DFT results

[r2SCAN on HSE06 geometries] wurtzite AlN [P63mc], Si on Al's site next to Ti on Al's site, charge 0, spin 1, about C1 symmetry, nucleus: Al with 4 N at 1.85 to 1.91 Å, 2.95 Å from the atom with the most spin: quadrupole coupling constant C_Q(²⁷Al) = 1.33 MHz, ∫(ρ↑ − ρ↓) dV over the atom's Voronoi cell = 0.018 electrons
[PBEsol on HSE06 geometries] α-Al2O3, Zn substitutional on Al paired with a C substitutional on Al, charge +1, spin 1/2, about C1 symmetry, nucleus: Al with 6 O at 1.83 to 1.99 Å, 1.83 Å from the atom with the most spin: quadrupole coupling constant C_Q(²⁷Al) = -4.34 MHz, ∫(ρ↑ − ρ↓) dV over the atom's Voronoi cell = -0.004 electrons